Calculated properties

Task: estimate the r2SCAN result for monoclinic ClF4LiNp (C2/m, #12).
Answer: average electron effective mass 19.00 m_e

Q: What does r2SCAN+rVV10 give for orthorhombic Bi2Mg (Cmcm, #63)?
A: The ρλ along the worst axis is 29.5 ×10⁻¹⁶ Ω m².

Task: estimate the r2SCAN result for rhombohedral AlCu2La (R-3m, #166).
Answer: NN Cu–Al separation 2.50 angstrom and NN La–Cu separation 2.96 angstrom

Q: What does r2SCAN give for hexagonal AgS2Ti (P6_3/mmc, #194)?
A: The NN Ag–S separation is 2.41 angstrom and the NN Ti–S separation is 2.43 angstrom.

Task: estimate the r2SCAN+rVV10 result for Cs2Mg2InCl7 (I4/mmm).
Answer: electron DOS effective mass 0.88 m_e, CB effective density of states at 300 K 2.1e+19 cm⁻³, CB1–CB2 separation 0.23 eV, m_h* 1.9 m_e, valence band DOS mass 4.0 m_e and effective density of states in the valence band at 300 K 2e+20 cm⁻³

Q: What does r2SCAN give for tetragonal ordered LaPd2In0.5Al1.5 (P-4m2, #115)?
A: The 5d-projected local density of states at the Fermi level per eV per lanthanum atom is 1.03, the 4f-projected local density of states at the Fermi level per eV per lanthanum atom is 0.088, the 4d-projected local density of states at the Fermi level per eV per palladium atom is 0.22, the 5s-projected local density of states at the Fermi level per eV per indium atom is 0.036, the 5p-projected local density of states at the Fermi level per eV per indium atom is 0.62 and the 3p-projected local density of states at the Fermi level per eV per aluminum atom is 0.75.

Task: estimate the HSE06 result for tetragonal F6NaPbRh (P4_2nm, #102).
Answer: computed minimum direct energy gap 4.09 eV, computed band gap with SOC 3.83 eV and computed min. direct gap (incl. SOC) 3.90 eV

Task: estimate the r2SCAN+U result for orthorhombic Cl4LiMnNa (Imma, #74).
Answer: modulus of the lithium nuclear quadrupole coupling e²Qq/h 0.027 MHz, position of the highest-frequency peak in the lithium NQR spectrum 0.014 MHz, principal component of the electric field gradient at the manganese site -2.79 ×10²¹ V/m², EFG asymmetry parameter η at the Mn site 0.22, modulus of the manganese nuclear quadrupole coupling e²Qq/h 22.2 MHz and position of the highest-frequency peak in the manganese NQR spectrum 6.61 MHz